[DFT-r2SCAN] Ca4GeSe5 in I4: directionally averaged hole effective mass (harmonic mean) = 0.733 mₑ
[DFT-PBEsol] K2HfH6 in P-62m: directionally averaged hole effective mass (harmonic mean) = 2.561 mₑ, G_Hill = 24.98 GPa, Young's modulus (Voigt–Reuss–Hill average) = 61.87 GPa, elastic stiffness constant C11 = 70.22 GPa, elastic stiffness constant C12 = 23.96 GPa